DFT results

Q: What does r2SCAN meta-GGA give for Np2In5Sn intermetallic (space group P4/mmm)?
A: The volume per atom is 25.2 Å³ per atom.

Task: estimate the r2SCAN meta-GGA result for YRhP (space group P-62m).
Answer: magnetization M 0.00 μ_B/atom

Q: What does HSE06 hybrid DFT give for Ba4Sb2IBr (space group R-3m)?
A: The calculated smallest direct band-gap energy Eg,dir is 1.59 eV.

Q: What does r2SCAN+U give for Y2FeMoO7 (yttrium iron molybdenum oxide) (space group Imma) (remark: the magnetic order is undecided)?
A: The magnetization M is 0.09 μ_B/atom.